Bi at the Σ3 (111)[1-10] symmetric tilt grain boundary in fcc Cu, one solute atom per 0.66 nm² | r2SCAN (remark: this method missed its lab check) | ΔE_seg for the most stable segregation site, bulk Cu substitutional reference (negative = attractive): 0.03 eV